First-principles data

Sr2MnSnO6 in P4/mmm was studied in r2SCAN+U, where its elastic stiffness C11 equals 334 GPa, its elastic stiffness C12 equals 94.7 GPa, its elastic stiffness C13 equals 93.3 GPa, its elastic stiffness C33 equals 327 GPa, its elastic stiffness C44 equals 104 GPa and its elastic stiffness C66 equals 107 GPa.
Within r2SCAN+rVV10, C12H12CdN4O5S in P-1 is found to have an elastic stiffness C44 of 3.6 GPa, an elastic stiffness C55 of 4.5 GPa, an elastic stiffness C66 of 6.0 GPa, an elastic stiffness C14 of 0.7 GPa, an elastic stiffness C15 of -2.5 GPa and an elastic stiffness C16 of 0.4 GPa.
SrAg2GaF8 in P2/m was studied in r²SCAN, where its elastic stiffness C46 equals -5.2 GPa.
CaCo4(TeO3)4Cl2 in C2/c was studied in r2SCAN+U+rVV10, where its elastic stiffness C46 equals -9.3 GPa.
CuSi in Immm was studied in r²SCAN, where its elastic stiffness C11 equals 283 GPa, its elastic stiffness C12 equals 80.1 GPa, its elastic stiffness C13 equals 77.4 GPa, its elastic stiffness C22 equals 164 GPa, its elastic stiffness C23 equals 89.0 GPa and its elastic stiffness C33 equals 204 GPa.
Ni2Cu3Zn4 in C2/m was studied in r²SCAN, where its elastic stiffness C46 equals -10.8 GPa.
ordered AgIn0.5Ga0.5Te2 in I-4 was studied in r2SCAN+rVV10, where its elastic stiffness C11 equals 60.2 GPa, its elastic stiffness C12 equals 40.0 GPa, its elastic stiffness C13 equals 40.9 GPa, its elastic stiffness C33 equals 57.8 GPa, its elastic stiffness C44 equals 21.1 GPa and its elastic stiffness C66 equals 21.5 GPa.
RhIrP in F-43m was studied in r²SCAN, where its elastic stiffness C11 equals 573 GPa, its elastic stiffness C12 equals 126 GPa and its elastic stiffness C44 equals 56.3 GPa.
Ni7AsP2 in I4/mmm was studied in r²SCAN (remark: elastically unstable), where its elastic stiffness C11 equals 308 GPa, its elastic stiffness C12 equals 136 GPa, its elastic stiffness C13 equals 161 GPa, its elastic stiffness C33 equals 272 GPa, its elastic stiffness C44 equals 93.1 GPa and its elastic stiffness C66 equals -6.9 GPa.
Within r²SCAN, Ba2LaAsO6 in Fm-3m is found to have an elastic stiffness C11 of 260 GPa, an elastic stiffness C12 of 79.6 GPa and an elastic stiffness C44 of 52.1 GPa.
Y2Mn2C3 in C2/m was studied in r²SCAN, where its elastic stiffness C11 equals 222 GPa, its elastic stiffness C12 equals 72.8 GPa, its elastic stiffness C13 equals 72.2 GPa, its elastic stiffness C22 equals 229 GPa, its elastic stiffness C23 equals 102 GPa and its elastic stiffness C33 equals 285 GPa.
Zn3InGaO6 in R3m was studied in r²SCAN, where its elastic stiffness C11 equals 244 GPa, its elastic stiffness C12 equals 140 GPa, its elastic stiffness C13 equals 118 GPa, its elastic stiffness C33 equals 265 GPa, its elastic stiffness C44 equals 49.4 GPa and its elastic stiffness C14 equals -4.8 GPa.
Within r2SCAN+rVV10, C2H6Br2SSe in P2_1/c is found to have an elastic stiffness C44 of 1.7 GPa, an elastic stiffness C55 of 10.6 GPa, an elastic stiffness C66 of 6.5 GPa, an elastic stiffness C15 of 0.0 GPa, an elastic stiffness C25 of 0.9 GPa and an elastic stiffness C35 of -5.2 GPa.
Ba2Gd2Si4O13 in C2/c was studied in r²SCAN, where its elastic stiffness C46 equals -7.5 GPa.
Within r2SCAN+U, CaCr(PO4)2 in C2/m is found to have an elastic stiffness C44 of 67.1 GPa, an elastic stiffness C55 of 57.2 GPa, an elastic stiffness C66 of 57.0 GPa, an elastic stiffness C15 of -26.9 GPa, an elastic stiffness C25 of -24.5 GPa and an elastic stiffness C35 of -11.9 GPa.
BaPd2Sn in Pmmn was studied in r²SCAN, where its elastic stiffness C44 equals 8.3 GPa, its elastic stiffness C55 equals 13.9 GPa and its elastic stiffness C66 equals 23.0 GPa.
Within r2SCAN+U+rVV10, C14H28CoN2O12 in P-1 is found to have an elastic stiffness C44 of 30.0 GPa, an elastic stiffness C55 of 9.0 GPa, an elastic stiffness C66 of 5.6 GPa, an elastic stiffness C14 of -4.4 GPa, an elastic stiffness C15 of 2.5 GPa and an elastic stiffness C16 of 1.5 GPa.
Within r²SCAN, Pd8Sb2As in C2/m is found to have an elastic stiffness C44 of 33.7 GPa, an elastic stiffness C55 of 21.8 GPa, an elastic stiffness C66 of 29.3 GPa, an elastic stiffness C15 of -14.6 GPa, an elastic stiffness C25 of 6.3 GPa and an elastic stiffness C35 of 19.6 GPa.
Within r2SCAN+U+rVV10, MnPtCl6 in C2 is found to have an elastic stiffness C46 of -0.5 GPa.
ZrAsO4 in Cm was studied in r²SCAN, where its elastic stiffness C44 equals 35.0 GPa, its elastic stiffness C55 equals 28.9 GPa, its elastic stiffness C66 equals 45.7 GPa, its elastic stiffness C15 equals -3.5 GPa, its elastic stiffness C25 equals -13.3 GPa and its elastic stiffness C35 equals -24.5 GPa.
Within r2SCAN+U+rVV10, Co(PF6)2 in P-1 is found to have an elastic stiffness C45 of 6.3 GPa, an elastic stiffness C46 of 0.2 GPa and an elastic stiffness C56 of -3.2 GPa.
InAlVF6 in P312 was studied in r2SCAN+U, where its elastic stiffness C11 equals 83.6 GPa, its elastic stiffness C12 equals 49.4 GPa, its elastic stiffness C13 equals 26.2 GPa, its elastic stiffness C33 equals 45.6 GPa, its elastic stiffness C44 equals 10.1 GPa and its elastic stiffness C15 equals 3.1 GPa.
FeB-type zirconium monogermanide was studied in r²SCAN, where its elastic stiffness C11 equals 214 GPa, its elastic stiffness C12 equals 104 GPa, its elastic stiffness C13 equals 71.9 GPa, its elastic stiffness C22 equals 210 GPa, its elastic stiffness C23 equals 72.8 GPa and its elastic stiffness C33 equals 269 GPa.
Within r2SCAN+rVV10, GaTeSe2 in P1 is found to have an elastic stiffness C45 of 2.0 GPa, an elastic stiffness C46 of -0.8 GPa and an elastic stiffness C56 of -2.5 GPa.